CoNi₆Cu (space group P4/mmm, tetragonal) / DFT-r2SCAN / net spin moment 0.74 μB/atom
ScMg₈ (space group I4/mmm, tetragonal) / DFT-r2SCAN / reflectance at 450 nm 79 % / reflectance at 550 nm 79 % / reflectance at 633 nm 79 % / reflectance at 650 nm 79 %